DFT results

bare rutile SnO2(110), etch step *OH + *OH → *O + H2O(g) (H2O forming from OH and a neighbouring OH; once the site has reacted with 2 HCl), 1.29 nm² cell by rev-vdW-DF2//r²SCAN+rVV10 (remark: not checked against measurements; a better way to the gas may need less; sensitive to the slab's thickness; the initial surface may have a lower form) → overall E_a (max. rise from any state to a later one, incl. desorption) 3.20 eV